DFT results

formula & symmetry & system & functional & formation enthalpy [eV atom⁻¹] \\
\hline
SrPdBr6 & #148 & - & SevenNet-l3i5 (machine-learned potential) & -1.0 \\
ZnInGaSe3Te & #1 & ordered, space group P1, 50% unlike pairs & r2SCAN & -0.7 \\
La4GaSnGe4 & #83 & - & optPBE-vdW & -0.8 \\
YPtNi3Pd & #74 & - & PBEsol & -0.5 \\